DFT results

Hf2Ni2Ir (P4/mbm) / r²SCAN / worst-axis ρ0λ: 12.3 ×10⁻¹⁶ Ω m²
Au4Ag3Ge (I4/mmm, #139) / r²SCAN / mean atomic volume: 17.5 Å3/atom